Computed values

When In3Hf10Sb3 (space group No. 189) is calculated with SCAN+rVV10, the electronic density of states near the Fermi level (within about 0.4 eV) is 0.596 states/eV per atom.